{"compound": "β-Ga2O3(010) slab with a fluorinated surface holding 11.6 F per nm²", "system": "reaction Ga(Me2amd)3* → Ga vacancy + Ga(Me2amd)3(g) (Me2amd = N,N'-dimethylacetamidinate) at a top Ga atom (originally bonded to 3 F and 2 O), 1.37 nm² supercell", "method": "r2SCAN+rVV10", "remark": "not checked against measurements; a state is an ion pair, not a neutral adsorbed molecule; a state may be metastable; the surface is metastable, as it has a lower form", "desorption energy of the etch product [eV]": 5.47}